Computed values

We ran GLLB-SC on Ge2ZrSnO6 in I4mm (at 6 GPa) and found that its calculated direct band gap is 3.988 eV.
When CdSn3O4 in Cm is calculated with LDA, the calculated direct band gap is 0.985 eV.